a-InGaZnO4 (cooling rate 270 K/ps), O atom (neighbours In at 2.05 Å (which has 5 O), Zn at 2.09 Å (5 O), In at 2.11 Å (5 O), In at 2.45 Å (6 O)), defect-free, quenched sample 6, 1 eV broadening, energy scale calibrated to ZnO's measured peak by r²SCAN with half a core hole (remark: such values missed their lab check; a learned potential made the glass) => rising-edge energy at 0.25 Mb in the O K-edge absorption spectrum 531.45 eV, O K-edge XAS intensity-weighted average energy (IWAE, 528–548 eV) 538.45 eV, E_peak (O K-edge XAS, peak 1 of 3) 532.7 eV, E_peak (O K-edge XAS, 2nd of 3 peaks) 535.6 eV, oxygen K-edge NEXAFS peak position (3rd peak out of 3) 539.8 eV